DFT results

orthorhombic vanadium pentoxide (space group Pmmn, no. 59), element: Li
functional: r2SCAN+U
mean voltage of filling it with Li: 3.28 V
capacity on filling it with Li: 142 mAh/g

monoclinic cobalt tetrafluoride (space group P2$_1$/c, no. 14), element: Li
functional: r2SCAN+U
mean voltage of filling it with Li: 6.64 V
capacity on filling it with Li: 97 mAh/g

LiTi2V2O6 (space group C2/m), element: Li
functional: DFT-r2SCAN
mean voltage of filling it with Li: 1.01 V